1. TiN (100), bare, reaction MoCl5 → MoCl4* + Cl* at a full inhibitor layer of acetylacetone (enol) (bound by Hacac → C5H7O2* + ½ H2; 3.4 per nm²), surface cell area 1.78 nm², p = 10 Pa: transition-state theory on optB88-vdW//r2SCAN+rVV10 (remark: not checked against measurements; a product has no bond to the surface, and might desorb; each molecule is taken to wait as the bound ion; with estimated vibrations) log10 of the reverse rate constant in s⁻¹ (400 °C) 5.1
2. Ru (0001), bare, reaction Hf(NO3)4 → HfN4O12* (with its ring open) at a full inhibitor layer of butanethiol (bound by BuSH → C4H9S* + ½ H2; 5.7 per nm²), less one molecule per cell,, surface cell area 1.57 nm², p = 10 Pa: transition-state theory on rev-vdW-DF2//r2SCAN+rVV10 (remark: not checked against measurements; from a constrained structure, not a true saddle; the inhibitors move aside, over an unknown barrier; the top may be a constrained point on the way into the layer; with estimated vibrations) log10 of the reverse rate constant in s⁻¹ (250 °C) 2.3, log10 of the reaction probability per collision (250 °C) -2.2
3. 0.50 ML O/Mo(110) in the (2×1) phase (3-fold hollow sites), reaction Ru(dmbd)(CO)3 → Ru(dmbd)(CO)2* + CO* (Ru(dmbd)(CO)3 = tricarbonyl(2,3-dimethylbutadiene)ruthenium), surface cell area 1.12 nm², p = 10 Pa: transition-state theory on r2SCAN+rVV10 (remark: this method missed its lab check on sticking probabilities; the product is barely a minimum) log10 of the reverse rate constant in s⁻¹ (250 °C) 12.4
4. NH₂/NH-terminated amorphous Si₃N₄ (4.3 NH₂/nm², 4.3 NH/nm²), reaction N-H* + MoO2(acac)2 → N-MoO2(acac)* + Hacac (MoO2(acac)2 = bis(acetylacetonato)dioxomolybdenum) at a full inhibitor layer of acetic acid (bound by AcOH + NH2* → C2H3O2* + NH3; 4.3 per nm²), less one molecule per cell,, surface cell area 1.16 nm², p = 10 Pa: transition-state theory on optB88-vdW//r2SCAN+rVV10 (remark: not checked against measurements; its edge-sharing tetrahedra may be unusually reactive; one patch of a glass that a learned potential made; the slab has a lower form; with estimated vibrations) log10 of the reverse rate constant in s⁻¹ (250 °C) 1.9, log10 of the rate constant of desorption of the gaseous product in s⁻¹ (250 °C) 12.4, log10 of the reaction probability per collision (250 °C) -9.8
5. a-Al₂O₃ (7.2 OH/nm²), reaction [C2H3O2]* + WCl5 → Cl* + [C2H3O2]WCl4* at a full inhibitor layer of acetic acid (bound by AcOH + OH* → C2H3O2* + H2O; 5.4 per nm²), surface cell area 1.11 nm², p = 10 Pa: transition-state theory on rev-vdW-DF2//r2SCAN+rVV10 (remark: not checked against measurements; from a constrained structure, not a true saddle; one patch of a glass that a learned potential made; other bonds change too; the reference layer relaxed to a lower form; the slab has a lower form; with estimated vibrations) log10 of the reverse rate constant in s⁻¹ (400 °C) 3.4
6. amorphous HfO2 with 6.7 OH per nm², reaction O-H* + HfCp(NMe2)3 → O-Hf(C5H5)(NMe2)2* + HNMe2 (HfCp(NMe2)3 = (cyclopentadienyl)tris(dimethylamido)hafnium) at a full inhibitor layer of aniline (bound by aniline + OH* → C6H6N* + H2O; 4.2 per nm²), 1.19 nm² cell, gas at 10 Pa: transition-state theory on rev-vdW-DF2//r2SCAN+rVV10 (remark: not checked against measurements; a spectator ligand has slipped on or left its metal; a surface atom is drawn up, over an unknown barrier; an unconfirmed saddle; one patch of a glass that a learned potential made; with estimated vibrations) log10 of the reverse rate constant in s⁻¹ (250 °C) 9.0
7. W (110), bare, reaction Hf(NMe2)4 → C8H23HfN4* + H* (by C-H scission; Hf(NMe2)4 = tetrakis(dimethylamido)hafnium) at a full inhibitor layer of aniline (bound by aniline → C6H6N* + ½ H2; 2.0 per nm²), surface cell area 1.48 nm², p = 10 Pa: transition-state theory on r2SCAN+rVV10 (remark: not checked against measurements; with estimated vibrations) log10 of the reverse rate constant in s⁻¹ (250 °C) 3.3, log10 of the reaction probability per collision (250 °C) -5.2
8. Cu (111), bare, reaction Hf(OiPr)4 → Hf(OiPr)3* + OiPr* (Hf(OiPr)4 = tetraisopropoxohafnium) at a full inhibitor layer of acetylacetone (enol) (bound by Hacac → C5H7O2* + ½ H2; 2.7 per nm²), less one molecule per cell,, surface cell area 1.48 nm², p = 10 Pa: transition-state theory on optB88-vdW//r2SCAN+rVV10 (remark: not checked against measurements; a product has no bond to the surface, and might desorb; from a constrained structure, not a true saddle; the inhibitors move aside, over an unknown barrier; with estimated vibrations) log10 of the reverse rate constant in s⁻¹ (250 °C) -3.4
9. a-SiO₂ (4.1 OH/nm²), reaction [C4H9O3P]H* + Mo(NtBu)2(NMe2)2 → [C4H9O3P]Mo(NtBu)2(NMe2)* + HNMe2 (Mo(NtBu)2(NMe2)2 = bis(tert-butylimido)bis(dimethylamido)molybdenum) at a full inhibitor layer of butylphosphonic acid (bound by BuPO3H2 + OH* → PC4H10O3* + H2O; 3.4 per nm²), less one molecule per cell,, surface cell area 1.45 nm², p = 10 Pa: transition-state theory on rev-vdW-DF2//r2SCAN+rVV10 (remark: not checked against measurements; a chelated product may be lower; a lower path may exist; from a constrained structure, not a true saddle; one patch of a glass that a learned potential made; the slab has a lower form; the top may be a constrained point on the way into the layer; with estimated vibrations) log10 of the reverse rate constant in s⁻¹ (250 °C) 1.3
10. Co(0001), with a full layer of H in fcc hollows, reaction SiMe3(NMe2) → C5H14NSi* + H* (by C-H scission; SiMe3(NMe2) = (dimethylamino)trimethylsilane), 0.84 nm² cell, gas at 10 Pa: transition-state theory on rev-vdW-DF2//r2SCAN+rVV10 (remark: this method missed its lab check on sticking probabilities; another reaction may be faster; its electronic state is in doubt) log10 of the reverse rate constant in s⁻¹ (250 °C) 10.1